DFT-PBEsol gives a neutral vanadium-on-Ga antisite defect in VNiGa (space group P6_3/mmc) (36-atom simulation cell, with respect to the elemental phases) (remark: doubtful) a formation energy E_f of 0.77 eV.
DFT-r2SCAN gives a neutral Cu-on-Sc antisite defect (next to 3 Cu, 4 Ni and 1 Pd) in Sc4PdNi2Cu (space group R-3m) (32-atom simulation cell, with respect to the elemental phases) a formation energy E_f of 1.32 eV.
OFR2 gives a neutral La vacancy defect in LaAg6Al2 (space group P4/mmm) (36-atom simulation cell, with respect to the elemental phases) (remark: doubtful: it includes the strain energy of another functional's geometry) a formation energy E_f of 4.18 eV.
DFT (LDA) predicts that a neutral Rb vacancy defect (6-fold site) in Rb3CrH6 (space group Fm-3m) (40-atom simulation cell, with respect to the elemental phases) (remark: doubtful: it includes the strain energy of another functional's geometry) has a formation energy E_f of 2.21 eV.
PET-OMat-S (machine-learned potential) gives a neutral Au vacancy defect in BaAu6Si8 (space group R-3) (30-atom simulation cell, with respect to the elemental phases) a formation energy E_f of 1.14 eV.
TPSS gives a neutral Sc vacancy defect (site 3 of 3) in Sc5Rh6Ga (space group Immm) (24-atom simulation cell, with respect to the elemental phases) (remark: doubtful: it includes the strain energy of another functional's geometry) a formation energy E_f of 3.64 eV.
PET-MAD-S 1.6 (machine-learned potential) gives a neutral Ba vacancy defect in BaHAt (space group P4/nmm) (24-atom simulation cell, with respect to the elemental phases) a formation energy E_f of 6.31 eV.
DFT-PBEsol predicts that a neutral Ta-on-Mo antisite (site 2 of 4) in TaMo3 (space group P4/mmm) (32-atom cell, Mo-rich) has a formation energy E_f of -0.10 eV.
AM05 gives a neutral Li vacancy (site 2 of 3) in Li5HF4 (space group R-3m) (40-atom cell, from the pure elements) (remark: doubtful: it includes the strain energy of another functional's geometry) a formation energy E_f of 3.77 eV.
AM05 predicts that neutral H at an interstitial site in W2S3Se (space group Imm2) (24-atom simulation cell, with respect to the elemental phases) (remark: doubtful: it includes the strain energy of another functional's geometry) has a formation energy E_f of 1.33 eV.
DFT-PBEsol gives a neutral Ir-on-Cr antisite defect (site 2 of 2) in CrIr2 (space group P-62m) (27-atom supercell, Cr-rich conditions) a formation energy E_f of 0.91 eV.
PET-MAD-S 1.6 (machine-learned potential) gives a neutral Sr vacancy defect (11-fold site) in Sr6PtBi2 (space group P-62m) (27-atom simulation cell, with respect to the elemental phases) a formation energy E_f of 1.20 eV.
mBEEF gives neutral Cu at an interstitial site in YGaAl6N8 (space group P-42m) (32-atom simulation cell, with respect to the elemental phases) (remark: doubtful: it includes the strain energy of another functional's geometry) a formation energy E_f of 6.14 eV.
MS0 gives a neutral Y-on-In antisite defect (site 2 of 2) in CsYIn2Cl6 (space group R3) (30-atom simulation cell, with respect to the elemental phases) (remark: doubtful: it includes the strain energy of another functional's geometry) a formation energy E_f of -0.41 eV.
DFT-r2SCAN gives a neutral Hf-on-Pd antisite (site 1 of 4) in HfPd9Sn2 (space group P4/mmm) (24-atom cell, from the pure elements) a formation energy E_f of 2.00 eV.
DFT-r2SCAN predicts that a neutral P-on-Cd antisite in BaCdP2O7 (space group P-1) (44-atom cell, from the pure elements) has a formation energy E_f of 3.43 eV.